formula  system  functional  remark  result
nitrogen vacancy (V_N) in the vicinity of the Si$_{4}$O$_{5}$N$_{2}$/Si(001) interface  0.4 Å into the amorphous Si4O5N2 from interface 1, at a site bonded to 3 Si  r²SCAN  one site in one model; the defect moves or rebonds away from this site; the same calculation in HSE06 missed its lab check  spacing of the (q/q−1) and (q+1/q) charge transition levels, U_eff = ε(q/q−1) − ε(q+1/q), at q = 0 0.29 eV
oxygen interstitial near the heterointerface of an amorphous SiO$_{2}$ film on amorphous InGaZnO$_{4}$  2.9 Å into the amorphous InGaZnO4 from interface 2, bonded to 2 O + 1 Zn at charge +2, bonded to 1 In + 1 Si + 2 Zn at charge -2  HSE06  one site in one model; includes a wider rearrangement of the stack; not converged with the cell's size; an unsure charge correction; its depth differs with its charge; this method missed its lab check  spacing of the (q/q−1) and (q+1/q) charge transition levels, U_eff = ε(q/q−1) − ε(q+1/q), at q = -1 -0.78 eV
interstitial oxygen in amorphous Ga$_{2}$O$_{3}$  at a site where it rests at charge 0 as a peroxide ion, with O bonded to Ga at 2.14 Å, Ga at 2.16 Å, and O bonded to Ga at 1.84 Å  HSE06 (relaxed in HSE06)  a learned potential made the glass; not checked against measurements, and a related check on crystals missed; one site in one model  U_eff -0.99 eV
N occupying the oxygen site in a-InGaZnO$_{4}$  at an O site originally bonded to Ga at 1.89 Å, Zn at 2.02 Å, In at 2.18 Å  DD-PBE0  a learned potential made the glass; not checked against measurements, and a related check on crystals missed; a single hole may be bound too weakly; one site in one model  U_eff 0.49 eV
interstitial O in amorphous Ga-Zn oxide (Ga:Zn = 1:1)  at a site where it rests at charge 0 as a peroxide ion, with O bonded to Ga at 1.98 Å, Zn at 2.15 Å, and O bonded to Ga at 1.92 Å, Zn at 1.98 Å, Zn at 2.15 Å  HISS  a learned potential made the glass; not checked against measurements, and a related check on crystals missed; a single hole may be bound too weakly; one site in one model  U_eff -1.32 eV
interstitial H near the interfaces of Hf$_{0.5}$Zr$_{0.5}$O$_{2}$ over SiO$_{2}$ on Si(001)  4.8 Å into the amorphous Hf0.5Zr0.5O2 from interface 2, the first interface of SiO2 with Hf0.5Zr0.5O2, bonded to 1 O at charge +1, bonded to 1 Hf + 2 Zr at charge -1  HISS  one site in one model; the H stays a proton, with its electrons on the stack's own atoms; the same calculation in HSE06 missed its lab check  spacing of the (q/q−1) and (q+1/q) charge transition levels, U_eff = ε(q/q−1) − ε(q+1/q), at q = 0 -2.03 eV
Si dangling bond (backed by three Si) near the interface of SiO2 on Si(001) under 1.5% biaxial compression  0.9 Å into the Si from interface 2  TASK  one site in one model; the same calculation in HSE06 failed its lab check  spacing of the (q/q−1) and (q+1/q) charge transition levels, U_eff = ε(q/q−1) − ε(q+1/q), at q = 0 1.16 eV
self-trapped holes (a peroxide at charge +2) in amorphous In-Ga-Zn oxide (In:Ga:Zn = 10:1:1)  on atoms within a few Å of an O site at the top of the valence band, originally bonded to Zn at 1.99 Å, In at 2.00 Å, In at 2.05 Å  HSE06  a learned potential made the glass; not checked against measurements, and a related check on crystals missed; a single hole may be bound too weakly; one site in one model; includes a lasting rearrangement of the glass; a lower form of another sort isn't counted  U_eff -0.74 eV
an O vacancy near the interface of orthorhombic Hf0.5Zr0.5O2(100) on amorphous SiO2  5.7 Å into the orthorhombic Hf0.5Zr0.5O2 from interface 2, at a site bonded to 2 Hf + 1 Zr  HISS  one site in one model; a nearby site is lower; a lower state of another sort isn't counted; the same calculation in HSE06 missed its lab check  spacing of the (q/q−1) and (q+1/q) charge transition levels, U_eff = ε(q/q−1) − ε(q+1/q), at q = 0 1.17 eV
interstitial O in amorphous Ga-Zn oxide (Ga:Zn = 1:2)  at a site where it rests at charge 0 as a peroxide ion, with O bonded to Ga at 1.89 Å, Zn at 1.98 Å, and O bonded to Zn at 1.96 Å, Zn at 1.98 Å  HSE06 (relaxed in HSE06)  a learned potential made the glass; not checked against measurements, and a related check on crystals missed; one site in one model  U_eff -0.29 eV
nitrogen vacancy near the Al$_{2}$O$_{3}$/Al$_{0.25}$Ga$_{0.75}$N(0001) interface  1.5 Å into the Al0.25Ga0.75N from interface 1, the Ga face, (0001), of Al0.25Ga0.75N against Al2O3, at a site bonded to 1 Al + 3 Ga  TASK  one site in one model; the defect moves or rebonds away from this site; not converged with the cell's size; the same calculation in HSE06 missed its lab check  spacing of the (q/q−1) and (q+1/q) charge transition levels, U_eff = ε(q/q−1) − ε(q+1/q), at q = +2 -0.03 eV; spacing of the (q/q−1) and (q+1/q) charge transition levels, U_eff = ε(q/q−1) − ε(q+1/q), at q = +1 2.70 eV
interstitial oxygen in amorphous gallium zinc oxide (Ga:Zn = 2:1)  at a site where it rests at charge 0 as a peroxide ion, with O bonded to Ga at 1.89 Å, Ga at 2.00 Å, Zn at 2.45 Å, and O bonded to Zn at 1.97 Å, Ga at 2.07 Å  r²SCAN  a learned potential made the glass; not checked against measurements, and a related check on crystals missed; a single hole may be bound too weakly; one site in one model  U_eff -0.45 eV
N vacancy in the near-interface region of a SiO$_{2}$/Si$_{3}$N$_{4}$ heterostructure  4.6 Å into the amorphous Si3N4 from interface 1, at a site bonded to 3 Si  r²SCAN  one site in one model; not converged with the cell's size; the same calculation in HSE06 missed its lab check  spacing of the (q/q−1) and (q+1/q) charge transition levels, U_eff = ε(q/q−1) − ε(q+1/q), at q = 0 0.60 eV; spacing of the (q/q−1) and (q+1/q) charge transition levels, U_eff = ε(q/q−1) − ε(q+1/q), at q = -2 0.59 eV
N dopant at the O site of amorphous In-Zn-O with cation ratio In:Zn = 5:1  at an O site originally bonded to Zn at 1.97 Å, Zn at 2.01 Å, In at 2.16 Å, In at 2.18 Å  r²SCAN  a learned potential made the glass; not checked against measurements, and a related check on crystals missed; a single hole may be bound too weakly; one site in one model; in a larger cell the conduction band may take its electrons  U_eff 0.25 eV
vacant O site near the boundary between non-crystalline HfO$_{2}$ and non-crystalline In$_{3}$GaZn$_{2}$O$_{8}$  2.8 Å into the amorphous In3GaZn2O8 from interface 2, at a site bonded to 3 In + 1 Zn  r²SCAN  one site in one model; a lower structure may be missing; the same calculation in HSE06 missed its lab check  spacing of the (q/q−1) and (q+1/q) charge transition levels, U_eff = ε(q/q−1) − ε(q+1/q), at q = +1 -0.06 eV
interstitial O$_{2}$ in amorphous Ga-Zn-O (Ga:Zn = 1:5)  at a site beside a void where it rests at charge 0 as a triplet O2 molecule, with O bonded to no metal, and O bonded to Zn at 2.38 Å  DD-PBE0  a learned potential made the glass; not checked against measurements, and a related check on crystals missed; one site in one model; includes a lasting rearrangement of the glass  U_eff 0.56 eV
nitrogen incorporated in place of oxygen in an amorphous oxide of In, Ga and Zn in the atomic ratio 1:1:2  at an O site originally bonded to Zn at 1.92 Å, Zn at 1.95 Å, In at 2.11 Å  DD-PBE0  a learned potential made the glass; not checked against measurements, and a related check on crystals missed; a single hole may be bound too weakly; one site in one model; includes a lasting rearrangement of the glass  U_eff -0.53 eV
Si dangling bond backed by three C near the nitrided SiO$_{2}$/4H-SiC interface on the polar faces  0.7 Å into the 4H-SiC from interface 1, the Si face, (0001), of 4H-SiC against nitrided SiO2  HSE06  one site in one model; this method failed its lab check  spacing of the (q/q−1) and (q+1/q) charge transition levels, U_eff = ε(q/q−1) − ε(q+1/q), at q = 0 1.30 eV
O vacancy near the interface of SiO$_{2}$ on Si-strained Si$_{0.75}$Ge$_{0.25}$(001)  0.7 Å into the amorphous SiO2 from interface 2, at a site bonded to 2 Si  HISS  one site in one model; the same calculation in HSE06 missed its lab check  spacing of the (q/q−1) and (q+1/q) charge transition levels, U_eff = ε(q/q−1) − ε(q+1/q), at q = +1 -1.33 eV
interstitial O in amorphous In-Ga oxide (In:Ga = 2:1)  at a site where it rests at charge 0 as a peroxide ion, with O bonded to In at 2.15 Å, In at 2.15 Å, and O bonded to Ga at 1.93 Å, In at 2.30 Å  r²SCAN  a learned potential made the glass; not checked against measurements, and a related check on crystals missed; a single hole may be bound too weakly; one site in one model  U_eff -0.72 eV
trivalent germanium bonded to three other Ge atoms near the Ge(001)/GeO$_{2}$ interface (nitrided GeO$_{2}$)  0.9 Å into the Ge from interface 2  HISS  one site in one model; the same calculation in HSE06 failed its lab check on Si and SiC  spacing of the (q/q−1) and (q+1/q) charge transition levels, U_eff = ε(q/q−1) − ε(q+1/q), at q = 0 0.56 eV
nitrogen incorporated in place of oxygen in an amorphous oxide of In, Ga and Zn in the atomic ratio 2:3:1  at an O site originally bonded to Ga at 1.86 Å, Zn at 2.05 Å, In at 2.10 Å, In at 2.30 Å  r²SCAN  a learned potential made the glass; not checked against measurements, and a related check on crystals missed; a single hole may be bound too weakly; one site in one model  U_eff -0.62 eV
interstitial H near the interface of monoclinic HfO2(001) on amorphous SiO2  1.6 Å into the amorphous SiO2 from interface 1, bonded to 1 O at charge +1, bonded to 1 Si at charge -1  TASK  one site in one model; includes a wider rearrangement of the stack; the H stays a proton, with its electrons on the stack's own atoms; the same calculation in HSE06 missed its lab check  spacing of the (q/q−1) and (q+1/q) charge transition levels, U_eff = ε(q/q−1) − ε(q+1/q), at q = 0 -2.92 eV
interstitial O$_{2}$ in an amorphous In–Ga–Zn oxide with atomic ratio In:Ga:Zn = 2:1:1  at a site beside a void where it rests at charge 0 as a triplet O2 molecule, with O bonded to In at 2.54 Å, In at 2.57 Å, and O bonded to no metal  DD-PBE0  a learned potential made the glass; not checked against measurements, and a related check on crystals missed; one site in one model; includes a lasting rearrangement of the glass  U_eff 0.20 eV